First-principles data

With LDA, we obtain for Zr2CN [P4/mmm] (P4/mmm ordering, 22% unlike pairs) (remark: doubtful: it includes the strain energy of another functional's geometry) a ΔE relative to the P4mm configuration of 16.03 meV/atom.